With harmonic transition-state theory on r2SCAN+rVV10//rev-vdW-DF2, we obtain for the reaction ScCl3* + H* → ScCl2* + HCl* on Al/Sc-terminated Al3Sc(111) precovered with 10.3 H per nm² (periodic surface cell of 1.16 square nanometres) (remark: the same calculation in rev-vdW-DF2 missed its lab check on clean surfaces' barriers; the barrier may be far too high, as the path may not begin at the reactant's lowest pose; the layer rearranges into a higher form than its reference, and a lower one may exist; the saddle is mainly another motion than the bond's breaking; may be too fast, as any rise to the separated fragments isn't counted) a log10(kf/s⁻¹) at 200 °C, per site at unit coverages of -13.5, a log10(kf/s⁻¹) at 300 °C, per site at unit coverages of -8.5 and a log10(kf/s⁻¹) at 400 °C, per site at unit coverages of -4.9.
With DFT-PBEsol, we obtain for TiO2:Pb (rutile, 1 Pb_Ti + 1 V_O in 8 f.u.) (lowest-energy configuration in the search, zero-stress geometry, symmetry Cm, a ≤ b along the parent rutile axes) (remark: not checked against measurements; the rutile cell is partly reconstructed; undoped rutile TiO2 comes out much too soft; includes local shifts around the defects) a polar displacement parallel to a averaged over titanium sites of 0.004 Å, an average polar displacement of Ti along b of 0.004 Å and an average c-axis polar displacement of titanium atoms of 0.102 Å.
With PBEsol on HSE06 geometries, we obtain for a vacancy on the silicon sublattice in ZrSiO4 (zirconium silicate) in I41/amd, tetragonal (charge -3, spin 1/2, about Cs symmetry, nucleus: O with 2 Zr at 2.06 to 2.15 Å and 1 O at 2.23 Å, with the most spin) (remark: this charge is never the stable one) an a_iso(¹⁷O) of -43.1 MHz, an axial component of the ¹⁷O hyperfine tensor, (A∥ − A_iso)/2 of -111 MHz, a ¹⁷O nuclear quadrupole coupling e²Qq/h of -11.9 MHz and a ∫(ρ↑ − ρ↓) dV over the atom's Voronoi cell of 0.750 electrons.
With optB88-vdW//rev-vdW-DF2, we obtain for the O-transfer step from adsorbed RuO4 to the Ru(10-15) surface, RuO4* → RuO3* + O* (remark: this method puts whole depositions too far uphill) a reaction energy at infinite separation of the adsorbed species of -0.92 eV.
With hybrid DFT (HSE06), we obtain for an interstitial O2 molecule in amorphous In-Ga-Zn oxide (In:Ga:Zn = 4:2:3) (at a site beside a void where it rests at charge 0 as a triplet O2 molecule, with O bonded to no metal, and O bonded to In at 2.59 Å) (remark: a learned potential made the glass; not checked against measurements, and a related check on crystals missed; one site in one model; includes a lasting rearrangement of the glass) an effective Hubbard correlation energy U of the defect of 0.49 eV.
With CCSD(T)//ωB97X-D3(BJ), we obtain for O⁻ formation from gaseous HfO(OH) by electron-induced ion-pair dissociation, leaving Hf(OH)⁺ (remark: not checked against measurements) a reaction threshold energy from thermochemistry at 0 K of 12.40 eV.
Calculations on tungsten at the coincidence interface joining Ru(0001) to a graphene bilayer (one solute atom per 0.82 nm², matched at 13:16 surface cells, rotated by 13.9°, graphene strained by -1% and -1%) with r2SCAN+rVV10 (remark: not checked against measurements; an idealized interface, with no sites tried inside the graphene) yield a segregation energy at the preferred site with respect to the substitutional position in bulk Ru (negative = exothermic) of -0.40 eV.
Calculations on one H2O molecule in densified amorphous SiO2 network (guest at the saddle point in one glass model's migration bottleneck, inside a ring with 7 Si and 7 O members, centred 2.16 Å from the nearest atom before gas insertion, tightest contact H to O 1.87 Å) with r2SCAN+rVV10 (remark: the glass is a bond-switching model; a lower path may be missing) yield a QTAIM charge of the molecule of 0.00 e, a largest bond distance within the molecule of 0.967 Å, a max. atomic displ. (host atoms) of 0.36 Å and a distortion energy of the glass matrix of 0.51 eV.
Calculations on SrAg2Si2 (strontium silver silicide) in I4/mmm, tetragonal with DFT-PBEsol (remark: not checked against measurements) yield a square of the intraband plasma energy along the a axis of 25.4 eV² and a cc component of the squared intraband plasma frequency, (ħω_p,cc)² of 35.3 eV².
With LAK on r2SCAN geometries, we obtain for an O atom (bonded to 3 In at 2.06 to 2.15 Å) in amorphous InGaZnO_x (In/Ga/Zn molar ratio 10/1/1) (defect-free quenched configuration #1) (remark: such values missed their lab check; a learned potential made the glass) an electric quadrupole coupling constant C_Q of the O-17 nucleus of 2.13 MHz.
Calculations on O interstitial in a TiN(001)/amorphous Al2O3/TiN(001) stack with 5.2 additional O per nm² (1.7 Å from the outermost electrode layer at interface 1, areal density 8.6×10¹³ cm⁻²) with DFT-PBEsol (remark: one site in one model; the defect moves or rebonds away from this site; includes another atom's leaving its site) yield a number of electrons the electrode gains from the defect, from Bader analysis of -1.47 and a charge state of the O atom by Bader charge partitioning of -1.26 e.
Calculations on the gas-phase dissociative electron attachment e⁻ + Al(NEt2)3 → Al(NEt2)2⁻ + NEt2 with ωB97M-V//ωB97X-D3(BJ) (remark: not checked against measurements) yield a reaction threshold energy from thermochemistry at 0 K of 2.78 eV.
With LAK on r2SCAN geometries, we obtain for an In atom (bonded to 4 O and 1 H; to 5 O without the defect; 1.35 Å from the defect) at an O vacancy holding one H (charge -1; as H on metal; the missing O was bonded to 2 In, 1 Ga and 1 Zn; nearest metals In at 1.3 Å, In at 2.1 Å, Ga at 2.3 Å, Zn at 2.7 Å and Ga at 3.4 Å) in amorphous InGaZnO4 quenched at 3 K/ps (remark: such values missed their lab check, which had only other elements; a learned potential made the glass; metals trap two of the electrons, and in HSE06 such forms are almost never as stable as charge +1) an indium-115 quadrupolar coupling C_Q of 266 MHz.
With r2SCAN+rVV10//rev-vdW-DF2, we obtain for SiF3CH3 adsorbed on Ni-terminated δ-Ni2Si(100) (axes b < a < c) (remark: the same calculation in rev-vdW-DF2 missed its lab check on binding energies) an adsorption free energy in the harmonic approximation at 200 °C and 10 Pa of 0.55 eV, an adsorption free energy in the harmonic approximation at 300 °C and 10 Pa of 0.78 eV and an adsorption free energy in the harmonic approximation at 400 °C and 10 Pa of 1.01 eV.
With PBE0-D3(BJ)/SMD//B3LYP-D4 with 12 explicit outer waters, we obtain for [SiF3(OH)3]²⁻(aq) + HF(aq) ⇌ [SiF4(OH)2]²⁻(aq) + H2O (remark: not checked against measurements, and ωB97M-V/SMD's mean absolute error on binding constants is 1.8 log units) a decimal logarithm of the equilibrium constant K at 25 °C of 6.4.
With r2SCAN-D4//PBE0-D3(BJ), we obtain for the gas-phase reaction W(NEt2)5 → W(NEt2)4 + NEt2 (remark: not checked against measurements) a reaction enthalpy for bond cleavage at 298 K of 166.0 kJ mol⁻¹.